First-principles data

We ran r2SCAN+rVV10 on melt-quenched amorphous Sb29Se33S38 (remark: this method failed its lab check; its conductivities tend to be low) and found that its thermal conductivity at room temperature from Allen-Feldman theory is 0.143 W/mK. We ran r2SCAN+rVV10 on amorphous Sb33Se67 (remark: this method failed its lab check; its conductivities tend to be low) and found that its thermal conductivity at room temperature from Allen-Feldman theory is 0.153 W/mK and its thermal diffusivity α at room temperature is 0.118 mm²/s.